(Me2N)2SiH2 (T = 150 °C) | B3LYP-D3(BJ) energies with OrbMol vibrations in transition-state theory and a hole-coating simulation | log10 of the fractional coverage θ on the less reactive surface -7.75